We ran DFT (LDA) on IBrCl₂ (No. 8) (remark: doubtful: the cell and its end members may not have kept one structure) and found that its mixing energy relative to ICl and BrCl in the Cm structure is -8.610 meV/atom.